tetragonal Ca5TeS4 (space group I4/mmm)
functional: hybrid DFT (HSE06)
calculated Eg: 2.64 eV

rhombohedral RbCd4As3 (space group R-3m)
functional: DFT (r2SCAN)
formation energy per atom: -0.35 eV atom⁻¹

monoclinic Cu2CdSnSe3S (space group Cm)
functional: the study of doping limits (r2SCAN, against HSE06's band edges)
n-type doping limit (E_CBM − EF): 0.04 eV
p-type Fermi-level pinning energy above the valence-band maximum: 0.14 eV

orthorhombic SnGeO4 (space group Cmmm)
functional: hybrid DFT (HSE06)
calculated Eg: 2.63 eV

Mn4Fe2Ga3 (space group I4/mmm)
functional: DFT (r2SCAN)
K0: 108 GPa

cubic CoPt7 (space group Fm-3m)
functional: DFT (r2SCAN)
density: 19.76 g/cc
signed distance to the hull of all other phases (positive above): 3 meV/atom
E_coh: 5.62 eV atom⁻¹
density of states at the Fermi energy: 0.95 per eV per atom

tetragonal Gd2Te3 (space group P-4m2)
functional: DFT (r2SCAN)
shear modulus of elasticity: 31 GPa
Young's modulus (Y): 77 GPa

MnAuSn (space group F-43m), (111) surface
functional: DFT (r2SCAN)
surface energy per unit area: 1.00 J/m²

cubic Bi3In5Se12 (space group Ia-3d)
functional: HSE06+D3
calculated Eg: 2.02 eV

rhombohedral Ca7ZnZr8(BO3)16 (space group R-3), (01-12) surface plane
functional: DFT (r2SCAN)
surface energy per unit area: 0.78 J/m²

rhombohedral Mg2GaCr3S8 (space group R-3m)
functional: hybrid DFT (HSE06)
calculated Eg: 2.38 eV

monoclinic Ni2Te3O8 (space group C2/c), neutral nickel monovacancy
functional: r2SCAN+U
change in total supercell magnetisation on introducing a vacancy: 2 Bohr magnetons

cubic GaP
functional: r2SCAN+rVV10
surface energy γ of the (001) face with its energetically favored termination: 1.405 J/m²

rhombohedral Pd2AgAu (space group R3m), (0001) surface plane
functional: DFT (r2SCAN)
surface energy per unit area: 0.98 J/m²

tetragonal ZnGa2S4 (space group P-42m)
functional: r2SCAN+rVV10
shear modulus of elasticity: 35 GPa
Young's modulus (Y): 89 GPa

orthorhombic TaMn2B4 (space group Immm)
functional: DFT (r2SCAN)
K0: 263 GPa

orthorhombic Li5Sr2Pd5 (space group Pmmm), nitrogen interstitial
functional: DFT (r2SCAN)
binding energy for single-N insertion: 0.47 eV
change in cell volume induced by one extra nitrogen atom: 7.1 Å³
ΔM_tot of the cell on adding one N atom: 0.00 Bohr magnetons

LaMnSbO6 (space group P312)
functional: DFT (r2SCAN)
density: 5.75 g/cc
signed distance to the hull of all other phases (positive above): -39 meV/atom
E_coh: 5.40 eV atom⁻¹

monoclinic SrMg6Si2 (space group C2/m), hydrogen interstitial
functional: DFT (r2SCAN)
binding energy for single-H insertion: 0.24 eV
change in cell volume induced by one extra hydrogen atom: 2.9 Å³
ΔM_tot of the cell on adding one H atom: 0.00 Bohr magnetons

B82-Zr2Al (space group P63/mmc), (10-13) surface plane
functional: r2SCAN+rVV10
WF: 3.69 eV

rhombohedral AgPbBr3 (space group R3c), (11-20) surface plane
functional: r2SCAN+rVV10
surface energy per unit area: 0.32 J/m²

Heusler LiAg2In (space group Fm-3m)
functional: DFT (r2SCAN)
shear modulus of elasticity: 20 GPa
Young's modulus (Y): 54 GPa

shandite-type Pd3Tl2S2, neutral sulfur monovacancy
functional: DFT (r2SCAN)
change in total supercell magnetisation on introducing a vacancy: 0.00 Bohr magnetons

Sm3Rh2Ge3 (space group Cmcm), (010) surface
functional: DFT (r2SCAN)
WF: 2.84 eV